* CH₃-functionalized a-SiO₂ with 4.1 Si-CH₃ sites per nm², C atom (in a molecule with no bond to the surface; bonded to 3 H and C) of intact adsorbed BuPO3H2, coverage 0.69 per nm²: r²SCAN ΔSCF on r²SCAN+rVV10 geometries (remark: its lab check passed, but had no case like this; one small patch, and a learned potential made the glass) core-level C 1s binding energy (from the vacuum level of the adsorbate-free surface, calibrated to one measured line) 289.60 eV